{"formula": "SiMe3(NMe2) adsorbed on amorphous SiO2 with 4.1 OH per nm²", "case": "molecular adsorbate, areal density 0.69 nm⁻²", "xc": "r2SCAN+rVV10", "remark": "one small patch, and a learned potential made the glass; the surface is metastable, as it has a lower form", "shortest hydrogen bond (O-H···N, from the surface's H to the acceptor) [Å]": 1.51, "largest change in Si-N bond length on adsorption [Å]": 0.062, "largest change in C-N bond length on adsorption [Å]": 0.023, "largest change in Si-C bond length on adsorption [Å]": -0.018}